Calculations on IrHgIn3 [Pm-3m] with the Boltzmann equation for a metal (r2SCAN, scaled by Ziman's formula, with PBEsol's spin-orbit correction) yield an electrical resistivity due to phonon scattering at 77 K in the Ziman approximation, using r2SCAN with any correction for spin-orbit interaction of 13.64 μΩ·cm.
With the Boltzmann equation for a metal (r2SCAN, scaled by Ziman's formula, with PBEsol's spin-orbit correction), we obtain for Zr2PbC [#194] an electrical resistivity due to phonon scattering at 77 K in the Ziman approximation, using r2SCAN with any correction for spin-orbit interaction of 3.42 μΩ·cm.
With the Boltzmann equation for a metal (r2SCAN, scaled by Ziman's formula, with PBEsol's spin-orbit correction), we obtain for AlHf3N2 [#194] an electrical resistivity due to phonon scattering at 77 K in the Ziman approximation, using r2SCAN with any correction for spin-orbit interaction of 6.89 μΩ·cm.
Calculations on RbAgSn [I4/mmm] with the Boltzmann equation for a metal (r2SCAN, scaled by Ziman's formula, with PBEsol's spin-orbit correction) yield an electrical resistivity due to phonon scattering at 77 K in the Ziman approximation, using r2SCAN with any correction for spin-orbit interaction of 7.17 μΩ·cm.